Nb4N5 [I4/m], +1.5% uniaxial strain along [100] by HSE06 → lowest q = 0 optical phonon frequency ν_opt (minus sign if imaginary) 115.6 cm^-1
IrAgCu2Al4 [Cmm2] by PBEsol → mean density of states in a window of roughly ±0.2 eV centred on EF 0.284 states/eV per atom, Voigt–Reuss–Hill shear modulus 52.98 GPa, Young's modulus (Voigt–Reuss–Hill average) 142.2 GPa, ν (Hill average) 0.342, longitudinal wave velocity of the polycrystalline aggregate 5.247 km/s, S-wave velocity of the polycrystalline material 2.572 km/s
intermetallic Ti2RuZn [#123], +2% uniaxial deformation along [001], cell otherwise fixed by r2SCAN → lowest q = 0 optical phonon frequency ν_opt (minus sign if imaginary) 149.9 cm^-1
Mg2Sn2Se3Te [Cm] by LDA → volume per atom 24.5 Å3/atom
Ba2SH2 [#164], at p = 8 GPa by PBEsol → low-frequency dielectric constant 9.5
lanthanum zirconium bismuth oxide LaZrBiO6 [#149] by HSE06 → calculated VBM–CBM gap 3.61 eV
titanium niobium nitride TiNbN [#129] by PET-OMat-S (machine-learned potential) → E_f -1.13 eV atom⁻¹
strontium calcium magnesium nitride SrCa2Mg6N6 [#162] by PBEsol → low-frequency dielectric constant 18.5
intermetallic TaZrMn4 [#216] by SevenNet-l3i5 (machine-learned potential) → lowest q = 0 optical phonon frequency ν_opt (minus sign if imaginary) 111.7 cm^-1
silver titanium telluride Ag4TiTe4 [#121], -4.5% biaxial strain in (110), no Poisson relaxation by GAM → calculated minimum vertical band gap 1.113 eV
rhombohedral tricalcium silicate [#160], under biaxial strain of -1.2% in the (10-10) plane by PET-OMAD-S+D3(BJ) (machine-learned potential) (remark: without LO-TO splitting) → top zone-centre optical mode 975 cm^-1
Mg5TeSe4 [Immm] by PBEsol (remark: doubtful) → conduction-band effective mass 0.28 mₑ
cadmium tin selenide CdSnSe2 [#123] by HSE06 → lowest q = 0 optical phonon frequency ν_opt (minus sign if imaginary) 24.15 cm^-1
silicon phosphide [#166] by r²SCAN+D3(BJ) → a 3.516 Å, unit-cell parameter c 22.62 Å, D_calc 2.430 g/cm^3, mean nearest-neighbor separation 2.255 Å, shortest distance between silicon and a neighbouring atom 2.255 Å; vs measured: SiP (Cmc21): density 2.4 g/cm³ (powder)
magnesium zinc tungsten nitride MgZn2WN4 [#121] by PBEsol (remark: without LO-TO splitting) → top zone-centre optical mode 885 cm^-1
Zn5S2Se2Te [#160] by SG4 → calculated VBM–CBM gap 0.28 eV
iridium monoboride [#194] by rev-vdW-DF2 → volume per atom 10.5 Å3/atom
PtNbS3Se [#156] by r²SCAN+D3(BJ) → mean density of states in a window of roughly ±0.2 eV centred on EF 0.690 states/eV per atom
CaY2InS [P4/mmm] by PBEsol → volume per atom 27.2 Å3/atom
intermetallic InAl5 [#123] by r2SCAN → phonon-limited basal-plane resistivity at 300 K 3.852 μΩ·cm, phonon-limited electrical resistivity ρc at 300 K 5.003 μΩ·cm, λe-ph 0.555, mean free path le of conduction electrons at 300 K 14.67 nm
vanadium palladium copper sulfide V2PdCuS4 [#164] by PBEsol+DMFT → maximum long-time d-shell magnetic moment in the paramagnetic phase 0.215 μ_B, highest instantaneous on-site magnetic moment of the d electrons 1.817 μ_B, quasiparticle mass enhancement factor m*/mb 1.329
CrRb3O3F3 [#146] by HSE06 → E_f -2.15 eV atom⁻¹
Ga4InN3Sb2 [#160] by PBEsol → E_f -0.04 eV atom⁻¹
YScIn2N4 [C2/m], -2.4% biaxial strain in the (001) plane by r2SCAN → low-frequency dielectric constant 48.1